DFT results

GaAs (F-43m) with Cd replacing 3.12% of the Ga atoms (6.9×10²⁰ cm⁻³), periodically repeated neutral dopants, lattice constants fixed at the undoped r2SCAN values, no SOC by HSE06 on r²SCAN geometries (remark: not checked against measurements) → rms hole–impurity matrix element times supercell volume at momentum transfer 0.55 Å⁻¹, 0.27 eV from the band edge 78 eV Å³
P-doped 2H-MoS₂ (P63/mmc) with 1% of S sites substituted (3.7×10²⁰ cm⁻³), layered bulk, neutral dopants in a periodic supercell, undoped r2SCAN+rVV10 lattice parameters, without SOC by r²SCAN on r²SCAN+rVV10 geometries (remark: not checked against measurements) → rms hole–impurity matrix element times supercell volume at momentum transfer 0.46 Å⁻¹, 0.31 eV from the band edge 130 eV Å³
Si₃Ge in the P-4m2 structure with 1.56% substitution of Ge by Al (1.9×10²⁰ cm⁻³), ordered alloy, periodic dopants in charge state q = 0, undoped lattice parameters from r2SCAN, w/o SOC by TASK on r²SCAN geometries (remark: not checked against measurements) → rms hole–impurity matrix element times supercell volume at momentum transfer 0.40 Å⁻¹, 0.08 eV from the band edge 220 eV Å³
Al-doped 4H-SiC (P6₃mc, 3.0×10²¹ cm⁻³, 6.25% of Si sites substituted), periodically repeated neutral dopants, h site coordinated by 4 C, r2SCAN lattice constants of the pristine host, site symmetry 3m, no SOC by r2SCAN (remark: not checked against measurements; another form is close in energy, and other methods may prefer it) → rms hole–impurity matrix element times supercell volume at momentum transfer 1.18 Å⁻¹, 0.60 eV from the band edge 68 eV Å³
Ge (Fd-3m) with Tl on 1.56% of the Ge sites (6.8×10²⁰ cm⁻³), periodic array of neutral dopants, at the undoped r2SCAN lattice, no spin-orbit coupling, conduction band edge taken at L by LAK on r²SCAN geometries (remark: not checked against measurements) → rms hole–impurity matrix element times supercell volume at momentum transfer 0.55 Å⁻¹, 0.38 eV from the band edge 130 eV Å³
Si₃Ge in the P-4m2 structure with 1.04% substitution of Si by Al (3.8×10²⁰ cm⁻³), ordered alloy, periodic array of neutral dopants, site beside 2 Si and 2 Ge, at the undoped r2SCAN lattice, site symmetry mm2, no spin-orbit coupling by LAK on r²SCAN geometries (remark: not checked against measurements; another form is close in energy, and other methods may prefer it) → rms hole–impurity matrix element times supercell volume at momentum transfer 0.49 Å⁻¹, 0.25 eV from the band edge 59 eV Å³
F-43m phase of InAs with Ge-for-As substitution at 6.25% of the As positions (doping level 1.1×10²¹ cm⁻³), periodic impurity array (q = 0), undoped r2SCAN+rVV10 latt. params., w/o SOC by TASK on r²SCAN geometries (remark: not checked against measurements) → rms hole–impurity matrix element times supercell volume at momentum transfer 0.73 Å⁻¹, 0.26 eV from the band edge 130 eV Å³
Ta-doped 2H-WS₂ (P63/mmc) with 2% of W sites substituted (3.7×10²⁰ cm⁻³), layered bulk, neutral dopants in a periodic supercell, undoped r2SCAN+rVV10 lattice parameters, without SOC by r²SCAN on r²SCAN+rVV10 geometries (remark: not checked against measurements) → rms hole–impurity matrix element times supercell volume at momentum transfer 0.46 Å⁻¹, 0.34 eV from the band edge 120 eV Å³
3C-SiC (F-43m) with Ga on 3.12% of the Si sites (1.5×10²¹ cm⁻³), periodic array of neutral dopants, at the undoped r2SCAN lattice, no spin-orbit coupling by r2SCAN (remark: not checked against measurements) → rms hole–impurity matrix element times supercell volume at momentum transfer 0.72 Å⁻¹, 0.16 eV from the band edge 42 eV Å³
Nb-doped 2H-WSe₂ (P63/mmc) with 2% of W sites substituted (3.2×10²⁰ cm⁻³), layered bulk, neutral dopants in a periodic supercell, undoped r2SCAN+rVV10 lattice parameters, without SOC by r²SCAN on r²SCAN+rVV10 geometries (remark: not checked against measurements) → rms hole–impurity matrix element times supercell volume at momentum transfer 1.16 Å⁻¹, 0.22 eV from the band edge 17 eV Å³
Ta-doped 2H-WS₂ (P63/mmc) with 4.17% of W sites substituted (7.7×10²⁰ cm⁻³), layered bulk, neutral dopants in a periodic supercell, undoped r2SCAN+rVV10 lattice parameters, without SOC by r²SCAN on r²SCAN+rVV10 geometries (remark: not checked against measurements) → rms hole–impurity matrix element times supercell volume at momentum transfer 0.66 Å⁻¹, 0.67 eV from the band edge 88 eV Å³
2H-MoS2 (P63/mmc) with Nb on 2% of the Mo sites (3.7×10²⁰ cm⁻³), bulk layered crystal, periodic array of neutral dopants, at the undoped r2SCAN+rVV10 lattice, no spin-orbit coupling by LAK on r²SCAN+rVV10 geometries (remark: not checked against measurements) → rms hole–impurity matrix element times supercell volume at momentum transfer 0.46 Å⁻¹, 0.31 eV from the band edge 110 eV Å³
aluminum-doped 3C-SiC (F-43m) with [Al_Si] = 4.5×10²⁰ cm⁻³ (0.926% of that sublattice), periodically repeated neutral dopants, lattice constants fixed at the undoped r2SCAN values, no SOC by LAK on r²SCAN geometries (remark: not checked against measurements) → rms hole–impurity matrix element times supercell volume at momentum transfer 0.48 Å⁻¹, 0.05 eV from the band edge 54 eV Å³
Si₃Ge (space group P-4m2) with 4.17% of the Si atoms replaced by In (1.5×10²¹ cm⁻³), ordered alloy, periodic array of neutral dopants, site beside 2 Si and 2 Ge, at the undoped r2SCAN lattice, site symmetry mm2, no spin-orbit coupling by LAK on r²SCAN geometries (remark: not checked against measurements; another form is close in energy, and other methods may prefer it) → rms hole–impurity matrix element times supercell volume at momentum transfer 0.81 Å⁻¹, 0.34 eV from the band edge 180 eV Å³
GaAs (F-43m) with Be replacing 1.56% of the Ga atoms (3.4×10²⁰ cm⁻³), periodically repeated neutral dopants, lattice constants fixed at the undoped r2SCAN values, no SOC by TASK on r²SCAN geometries (remark: not checked against measurements) → rms hole–impurity matrix element times supercell volume at momentum transfer 0.48 Å⁻¹, 0.20 eV from the band edge 23 eV Å³
F-43m phase of GaAs with Cd-for-Ga substitution at 6.25% of the Ga positions (doping level 1.4×10²¹ cm⁻³), periodically repeated neutral dopants, lattice constants fixed at the undoped r2SCAN values, no SOC by r2SCAN (remark: not checked against measurements) → rms hole–impurity matrix element times supercell volume at momentum transfer 0.78 Å⁻¹, 0.29 eV from the band edge 93 eV Å³
heavily beryllium-doped GaN (P63mc, 2.78% of the gallium replaced, 1.2×10²¹ dopant atoms/cm³), periodically repeated neutral dopants, lattice constants fixed at the undoped r2SCAN values, no SOC by HSE06 on r²SCAN geometries (remark: not checked against measurements) → rms hole–impurity matrix element times supercell volume at momentum transfer 0.61 Å⁻¹, 0.17 eV from the band edge 29 eV Å³
heavily magnesium-doped GaN (P63mc, 2.78% of the gallium replaced, 1.2×10²¹ dopant atoms/cm³), periodically repeated neutral dopants, lattice constants fixed at the undoped r2SCAN values, no SOC by HSE06 on r²SCAN geometries (remark: not checked against measurements) → rms hole–impurity matrix element times supercell volume at momentum transfer 0.61 Å⁻¹, 0.17 eV from the band edge 32 eV Å³
heavily doped Si (Fd-3m) with Al substituting for 1.56% of the host atoms (7.7×10²⁰ cm⁻³), periodically repeated neutral dopants, lattice constants fixed at the undoped r2SCAN values, no SOC by LAK on r²SCAN geometries (remark: not checked against measurements) → rms hole–impurity matrix element times supercell volume at momentum transfer 0.58 Å⁻¹, 0.29 eV from the band edge 84 eV Å³
aluminum-doped 3C-SiC (F-43m) with [Al_C] = 4.5×10²⁰ cm⁻³ (0.926% of that sublattice), periodically repeated neutral dopants, lattice constants fixed at the undoped r2SCAN values, no SOC by LAK on r²SCAN geometries (remark: not checked against measurements) → rms hole–impurity matrix element times supercell volume at momentum transfer 0.48 Å⁻¹, 0.05 eV from the band edge 81 eV Å³
SiGe (F-43m) with B replacing 3.7% of the Si atoms (8.7×10²⁰ cm⁻³), ordered alloy, periodic dopants in charge state q = 0, undoped lattice parameters from r2SCAN, w/o SOC by r2SCAN (remark: not checked against measurements) → rms hole–impurity matrix element times supercell volume at momentum transfer 0.65 Å⁻¹, 0.43 eV from the band edge 16 eV Å³
2H-MoS₂ (space group P63/mmc) doped with 2.3×10²¹ cm⁻³ vanadium occupying 12.5% of the molybdenum sites, layered bulk, neutral dopants in a periodic supercell, undoped r2SCAN+rVV10 lattice parameters, without SOC by LAK on r²SCAN+rVV10 geometries (remark: not checked against measurements) → rms hole–impurity matrix element times supercell volume at momentum transfer 1.14 Å⁻¹, 0.90 eV from the band edge 63 eV Å³
aluminum-doped 3C-SiC (F-43m) with [Al_Si] = 7.6×10²⁰ cm⁻³ (1.56% of that sublattice), periodically repeated neutral dopants, lattice constants fixed at the undoped r2SCAN values, no SOC by HSE06 on r²SCAN geometries (remark: not checked against measurements) → rms hole–impurity matrix element times supercell volume at momentum transfer 0.62 Å⁻¹, 0.14 eV from the band edge 22 eV Å³
GaAs (F-43m) with Ge replacing 3.12% of the As atoms (6.9×10²⁰ cm⁻³), periodically repeated neutral dopants, lattice constants fixed at the undoped r2SCAN values, no SOC by LAK on r²SCAN geometries (remark: not checked against measurements) → rms hole–impurity matrix element times supercell volume at momentum transfer 0.55 Å⁻¹, 0.27 eV from the band edge 83 eV Å³
F-43m phase of InP with Si-for-P substitution at 6.25% of the P positions (doping level 1.2×10²¹ cm⁻³), periodic impurity array (q = 0), undoped r2SCAN+rVV10 latt. params., w/o SOC by LAK on r²SCAN geometries (remark: not checked against measurements) → rms hole–impurity matrix element times supercell volume at momentum transfer 0.76 Å⁻¹, 0.25 eV from the band edge 140 eV Å³
F-43m phase of InP with Mg-for-In substitution at 6.25% of the In positions (doping level 1.2×10²¹ cm⁻³), periodic impurity array (q = 0), undoped r2SCAN+rVV10 latt. params., w/o SOC by r2SCAN (remark: not checked against measurements) → rms hole–impurity matrix element times supercell volume at momentum transfer 0.76 Å⁻¹, 0.25 eV from the band edge 23 eV Å³
V-doped 2H-MoSe₂ (P63/mmc) with 2% of Mo sites substituted (3.2×10²⁰ cm⁻³), layered bulk, neutral dopants in a periodic supercell, undoped r2SCAN+rVV10 lattice parameters, without SOC by r²SCAN on r²SCAN+rVV10 geometries (remark: not checked against measurements) → rms hole–impurity matrix element times supercell volume at momentum transfer 0.44 Å⁻¹, 0.25 eV from the band edge 130 eV Å³
heavily doped Ge (Fd-3m) with Al substituting for 1.56% of the host atoms (6.8×10²⁰ cm⁻³), periodic charge-neutral doping, pristine r2SCAN lattice constants, SOC not included, using the L-valley conduction band edge by HSE06 on r²SCAN geometries (remark: not checked against measurements) → rms hole–impurity matrix element times supercell volume at momentum transfer 0.55 Å⁻¹, 0.38 eV from the band edge 46 eV Å³
GaAs (F-43m) with Si replacing 3.12% of the As atoms (6.9×10²⁰ cm⁻³), periodically repeated neutral dopants, lattice constants fixed at the undoped r2SCAN values, no SOC by HSE06 on r²SCAN geometries (remark: not checked against measurements) → rms hole–impurity matrix element times supercell volume at momentum transfer 0.55 Å⁻¹, 0.27 eV from the band edge 62 eV Å³
Si₃Ge in the P-4m2 structure with 0.694% substitution of Si by Al (2.5×10²⁰ cm⁻³), ordered alloy, periodic array of neutral dopants, site beside 2 Si and 2 Ge, at the undoped r2SCAN lattice, site symmetry mm2, no spin-orbit coupling by r2SCAN (remark: not checked against measurements; another form is close in energy, and other methods may prefer it) → rms hole–impurity matrix element times supercell volume at momentum transfer 0.40 Å⁻¹, 0.08 eV from the band edge 200 eV Å³
2H-MoS₂ (space group P63/mmc) doped with 2.3×10²¹ cm⁻³ niobium occupying 12.5% of the molybdenum sites, layered bulk, neutral dopants in a periodic supercell, undoped r2SCAN+rVV10 lattice parameters, without SOC by HSE06 on r²SCAN+rVV10 geometries (remark: not checked against measurements) → rms hole–impurity matrix element times supercell volume at momentum transfer 1.14 Å⁻¹, 0.90 eV from the band edge 66 eV Å³
F-43m phase of InAs with Be-for-In substitution at 6.25% of the In positions (doping level 1.1×10²¹ cm⁻³), periodic impurity array (q = 0), undoped r2SCAN+rVV10 latt. params., w/o SOC by TASK on r²SCAN geometries (remark: not checked against measurements) → rms hole–impurity matrix element times supercell volume at momentum transfer 0.73 Å⁻¹, 0.26 eV from the band edge 6 eV Å³